DFT results

rev-vdW-DF2 gives solid Ga(C13H30N3S)(Me)2 (C13H30N3S has SMILES CC(C)(C)N=S(C)(=NC(C)(C)C)[N-]C(C)(C)C) (molecular crystal, P21/c, Z = 8 per primitive cell, hypothetical packing taken from the Al analogue, ordered model of a disordered structure) (remark: this method missed its lab check on differences between like compounds; this functional's sublimation energies depend on the pseudopotentials) a static sublimation energy without vibrational contributions of 110.2 kJ mol⁻¹, a sublimation enthalpy at 298 K from the static energy with a −2RT correction of 105.3 kJ mol⁻¹, an energy cost of breaking up the lattice into free molecules without geometry relaxation of 114.7 kJ mol⁻¹ and an intramolecular energy change on going from the crystal conformation to the relaxed gas-phase conformation of -4.5 kJ mol⁻¹.
RPBE gives O diffusion in bulk Rh (remark: the same calculation in r2SCAN missed its lab check) a Qd, including any defect formation of 1.33 eV.
HSE06//r²SCAN+rVV10 gives a GaN(10-10) slab with 3.0 HBr per nm² adsorbed on its originally bare surface (in-plane supercell area: 0.99 nm2) a highest occupied energy level in the top half of the slab with respect to vacuum of -7.38 eV and a conduction band minimum of the slab's upper half relative to vacuum of -3.64 eV.
PBEsol gives Re ad-cluster of 4 atoms on Cu(100) (lowest-energy geometry found, no chemical reaction with the support) (remark: the same calculation in r2SCAN+rVV10 missed its lab check) an island binding energy per atom with respect to well-separated adatoms (> 0 if bound) of 2.59 eV, an adatom detachment energy (one atom, final state an isolated adatom) of 4.75 eV, an energy per atom relative to the bulk metal of 2.24 eV, an Eb/n relative to isolated gas-phase atoms (positive = bound) of 6.55 eV and a fragmentation energy, N → 2 + 2 atoms, both fragments adsorbed of 4.06 eV.
rev-vdW-DF2//r²SCAN+rVV10 gives H adsorbed on clean Co(0001), coverage 6.3 nm⁻² (in-plane supercell area: 0.63 nm2) (remark: r2SCAN+rVV10 missed its lab check on level shifts) a work function of 5.21 eV and a work function change relative to the unmodified surface of -0.03 eV.
r²SCAN+rVV10 predicts that a free-standing (001) film of 2 cation layers cut from α-PbO2-type (Pbcn) SnO2 (indexed on a 4.7 × 5.7 × 5.2 Å cell, bare) (remark: not checked against measurements) has a bulk energy of the corresponding polymorph with respect to rutile (P42/mnm) of 41.3 meV per cation.
harmonic transition-state theory on optB88-vdW//rev-vdW-DF2 gives the reaction N2O* → N2* + O* on Mo(110) precovered with 10.7 CO per nm² (1.12 nm² cell) (remark: the same calculation in rev-vdW-DF2 missed its lab check on clean surfaces' barriers; the layer rearranges into a higher form than its reference, and a lower one may exist; any barrier to entering the layer is left out) a log10(sr) at 300 °C, with sr the reactive sticking coefficient without blocking by the layer of 0.0.
HSE06 gives interstitial-type O defect near the boundary of non-crystalline Al2O3 on non-crystalline In3GaZn2O8 (depth of 1.5 Å in amorphous Al2O3 from interface 2, 2 O neighbor(s) in charge state +2, 2 Al and 1 Ga neighbor(s) in charge state -2) (remark: one site in one model; the glass itself may hold the carrier; not converged with the cell's size; its depth differs with its charge; this method missed its lab check) a +2/+1 trap level above the valence band edge of amorphous In3GaZn2O8 of 0.42 eV, a CTL (+2/+1) depth below the a-In3GaZn2O8 CBM of 1.84 eV, a +2/+1 trap level above the valence band edge of amorphous Al2O3 of 0.86 eV and a CTL (+2/+1) depth below the a-Al2O3 CBM of 4.58 eV.
PBEsol gives the antipolar Pbca phase of ZrO2 with 6.25% cation-site Sc and 3.12% anion-site H substitution (fully relaxed, single Zr30Sc2O62H2 SQS) (remark: not checked against measurements) a ΔE vs. Pca2_1 of -9.5 meV per formula unit.
rev-vdW-DF2 gives RhF2 on Al/Rh-terminated RhAl(110) with 3.0 preadsorbed Cl atoms/nm² (periodic surface cell of 1.01 square nanometres) (remark: this method missed its lab check on clean surfaces) a reaction energy of formation from solid rhodium, gaseous HF and gaseous H2 of -0.27 eV and a ΔE_ads relative to the clean surface (positive = weaker adsorption) of -0.03 eV.
rev-vdW-DF2 gives Si2Cl6 adsorbed on Co/Si-terminated CoSi(100) precovered with 1.9 (EtCp) per nm² (1.56 nm² cell) (remark: this method missed its lab check on clean surfaces) a chemisorption or physisorption energy (negative if bound) of -1.45 eV.
r²SCAN predicts that polar orthorhombic (Pca21) HfO2 with Mg on 3.12% of the cation sites and Nb on 6.25% of the cation sites (stress-free, one quasi-random Hf29Nb2MgO64 cell, single domain, axis 1 the long one and 3 along the polarization as counted from fluorite) (remark: not checked against measurements) has a piezoelectric coefficient d33 of -1.5 pm/V, a piezoelectric coefficient d31 of -4.8 pm/V, a piezoelectric coefficient d32 of -1.7 pm/V, a piezoelectric coefficient d15 of -3.9 pm/V, a piezoelectric coefficient d24 of 7.0 pm/V and a d33,f of a substrate-clamped film along the c axis of -3.29 pm/V.